r²SCAN predicts that the Σ99 (771)[1-10] symmetric tilt grain boundary in diamond-cubic Si (remark: from thin grains and few k-points, so it can be tenths of an eV off; a lower structure may exist; may depend on the cell's size) has a position of the highest occupied level relative to the bulk valence band edge of 0.02 eV and a lowest unoccupied level relative to the bulk CBM of -0.10 eV.
r²SCAN gives the [11̄0] asymmetric tilt Σ3 (221̄)/(001) GB of C (diamond structure) (remark: from thin grains and few k-points, so it can be tenths of an eV off; the two grains' band edges are offset, which narrows the gap; a lower structure may exist) a position of the highest occupied level relative to the bulk valence band edge of -0.08 eV and a lowest unoccupied level relative to the bulk CBM of -2.54 eV.
r²SCAN predicts that the Σ7 (321)[-111] symmetric tilt grain boundary in rock-salt MgO (remark: from thin grains and few k-points, so it can be tenths of an eV off; the two grains' band edges are offset, which narrows the gap) has a position of the highest occupied level relative to the bulk valence band edge of 0.59 eV and a lowest unoccupied level relative to the bulk CBM of -1.30 eV.
r²SCAN gives m-HfO₂ (3̄01) twin boundary (remark: from thin grains and few k-points, so it can be tenths of an eV off; the two grains' band edges are offset, which narrows the gap; a lower structure may exist) a position of the highest occupied level relative to the bulk valence band edge of 0.23 eV and a lowest unoccupied level relative to the bulk CBM of 0.03 eV.
r²SCAN predicts that the Σ3 (110) twist grain boundary in diamond-cubic Ge (remark: from thin grains and few k-points, so it can be tenths of an eV off) has a position of the highest occupied level relative to the bulk valence band edge of -0.08 eV and a lowest unoccupied level relative to the bulk CBM of -0.08 eV.